With PBEsol ΔSCF on r2SCAN geometries, we obtain for Ge on Al's site next to interstitial O in α-Al2O3 (space group R-3c) (charge -3, atom: Ge with 7 O at 1.98 to 2.54 Å, part of the defect) (remark: such values missed their lab check) a Ge 2p core-level binding energy shift relative to substitutional Ge on the Al site in charge state +1 of -3.99 eV.
Calculations on the etch step (*Si)(*SiH)2SiH + CF3(g) → (*Si)(*SiH)2Si• + CHF3(g) (CF3• taking H) on Si(110), with one H on each top Si atom (1.25 nm² cell) with r2SCAN+rVV10 (remark: its k-points omit Γ, so the gap may be too wide) yield a highest occupied level of the slab relative to the vacuum level before reaction of -5.31 eV, a slab conduction band minimum (CBM) including surface states, relative to vacuum, before reaction of -3.23 eV and a highest occupied energy level of the slab relative to vacuum after the reaction step and removal of any gaseous product of -5.07 eV.
With r2SCAN meta-GGA, we obtain for an O atom (bonded to 2 In and 1 Ga; 2.64 Å from the defect) at interstitial H (charge -1; as H on metal; nearest metals Zn at 1.8 Å, In at 1.9 Å, In at 2.8 Å, Ga at 2.8 Å and In at 3.1 Å) in low-density non-crystalline InGaZnO4 (mass density 5.24 g/cm³) (remark: such values missed their lab check; a learned potential made the glass; usually not the lowest form at this charge) an electric quadrupole coupling constant C_Q of the O-17 nucleus of 5.59 MHz and an asymmetry ηQ of the quadrupole coupling tensor of 0.74.
Calculations on a C atom (bonded to 2 H, C and S) of intact adsorbed HexSH on hydroxylated monoclinic HfO2(-111) surface (2.3 terminal OH/nm², 2.3 bridging OH/nm²) (surface coverage 0.76 nm⁻²) with HSE06 ΔSCF on r2SCAN+rVV10 geometries (remark: its lab check passed, but had no case like this) yield a C 1s binding energy (referenced to the vacuum level of the adsorbate-free surface, calibrated to one measured line) of 290.59 eV.
With DD-RSH-CAM, we obtain for a La dopant on a Ga site in ordered Ga0.125Al0.875N (space group Cm) (alloy with an ordered atomic arrangement) a maximum stable charge state of 2 e and a lowest thermodynamically stable charge state of 0.00 e.
With B2GP-PLYP-D3(BJ)//ωB97X-D3(BJ), we obtain for dissociative electron ionisation of an isolated CoF2Cl molecule giving neutral CoF2, Cl⁺ and 2 outgoing electrons (remark: not checked against measurements) a thermochemical threshold Eth(0 K) of 14.60 eV.
With RPBE//rev-vdW-DF2, we obtain for orthorhombic PtF6 (remark: not checked against measurements; open d shells are described poorly without a U) a harmonic formation enthalpy at 298 K relative to solid Pt and gaseous F2 at 1 bar of -1.036 eV per atom.
Calculations on Al(CH3CH(CH3)O)(N(CH3)2)2 adsorbed on Al-terminated γ-TiAl(110) with r2SCAN+rVV10//rev-vdW-DF2 (remark: the same calculation in rev-vdW-DF2 missed its lab check on binding energies; the slab's lower magnetic state isn't used) yield a G_ads (harmonic), 10 Pa, 200 °C of -1.60 eV, a G_ads (harmonic), 10 Pa, 300 °C of -1.25 eV and a G_ads (harmonic), 10 Pa, 400 °C of -0.89 eV.
With transition-state theory on rev-vdW-DF2//r2SCAN+rVV10, we obtain for the reaction O-H* + Mo(PhEt)2 → O-Mo(PhEt)(PhEt·H)* (Mo(PhEt)2 = bis(ethylbenzene)molybdenum) on methylated amorphous SiO2 (a model of SiOCH), with 2.8 Si-CH3 and 1.4 OH per nm² (1.45 nm² cell, gas at 10 Pa) (remark: this method missed its lab check on sticking probabilities; a lower path may exist; one patch of a glass that a learned potential made; the saddle may be that of another motion; the slab may have a lower form) an Arrhenius activation energy referenced to the adsorbed state at 250 °C of 1.37 eV, a log10 of the rate constant from the adsorbed state in s⁻¹ at 250 °C of -0.3, a log kb (base 10, backward reaction, s⁻¹) at 250 °C of 4.0 and a log10 of the one-way (forward) rate per site in s⁻¹ at 250 °C, with no reverse reaction of -8.0.
With rev-vdW-DF2, we obtain for AlMeCl2 adsorbed on Ru(0001), with a quarter layer of O in hcp hollows (2×2) (molecular adsorption, coverage 0.99 nm⁻²) a shortest bond length between an Al atom of the adsorbate and an O atom of the surface of 1.78 Å.
With HSE06-D3(BJ)//r2SCAN+rVV10 with a ωB97M-V cluster correction, we obtain for the reaction SiHCl3(g) → SiHCl2* + Cl* (dissociative adsorption) at the two atoms of one dimer (bare Si and bare Si) on otherwise H-covered Si0.75Ge0.25(001)-2×1 (2.41 nm² cell) (remark: r2SCAN+rVV10 missed its lab check on barriers; one random arrangement of the alloy) an energy barrier measured from the adsorbed state of 0.21 eV, a transition-state energy relative to the separated reactants of -0.28 eV, a ΔE‡_rev of 2.30 eV and a ΔE‡_overall, largest rise from any state to a subsequent one of 0.21 eV.
Calculations on an Al atom (bonded to 1 O at 1.90 Å and 7 Ti at 2.73 to 3.10 Å; in the electrode's outer plane) in a stack of Ti3AlC(001)/m-HfO2(001)/Ti3AlC(001) MIM structure with r2SCAN ΔSCF (remark: atoms' shifts narrowly missed their lab check; one small model of the interface; the stack's own moments are left out; the frozen core made Al's shifts 12% off in test molecules) yield a ΔEB(Al 2p) relative to the mean line inside the electrode of 0.73 eV.
With r2SCAN meta-GGA, we obtain for a Ga atom (bonded to 4 O; 3.20 Å from the defect) at interstitial H (charge -1; as H on metal; nearest metals Zn at 1.7 Å, Ga at 1.8 Å, In at 2.6 Å, Ga at 3.2 Å and Zn at 3.2 Å) in amorphous In-Ga-Zn oxide (In:Ga:Zn = 3:1:2) (remark: such values missed their lab check; a learned potential made the glass; usually not the lowest form at this charge; the sign means little, as η is near 1) a nuclear quadrupole coupling constant C_Q of ⁷¹Ga of 7.6 MHz and an asymmetry ηQ of the quadrupole coupling tensor of 0.96.
Calculations on H at the Σ9 (221)[1-10] symmetric tilt boundary in face-centred cubic Cu (solute in interstitial positions, 1.3 per nm² of boundary area) with r2SCAN meta-GGA yield a shortest hydrogen-copper distance of 1.78 Å, a Bader charge of the H solute of -0.27 e and a Δδn (normal expansion, relative to clean GB) of 0.01 Å.
Calculations on a free-standing (110) slab of polar orthorhombic (Pca21) Hf0.5Zr0.5O2 with 8 cation layers (c is the polar axis, cation planes alternate between Hf and Zr, in-plane strain -3% (biaxial), nothing adsorbed) with r2SCAN+rVV10 (remark: not checked against measurements; it may have no barrier to the lower form; only metastable) yield a surface stress f along the 4.91 Å cell axis (f > 0 for tension) of -3.68 N/m, a surface stress f⊥ (perpendicular to the 4.91 Å cell edge, positive for tension) of 1.08 N/m and a magnitude of the shear component of the surface stress along the 4.91 Å axis of 0.02 N/m.
Calculations on the aqueous cleavage of the Si-Si bond of SiF-Si at a corner of a ten-atom cage cut from silicon and capped with H, as on a (111) face (a cluster model of silicon) by HF (3 added explicit waters, c(etchant) = 1 mol/L, along the associative path) with B3LYP-D4/C-PCM (remark: this method missed its lab check; a lower path may exist) yield a Gibbs energy change at 25 °C on going from the structure at the foot of the ωB97M-V barrier to the one at its top of 126.6 kJ/mol.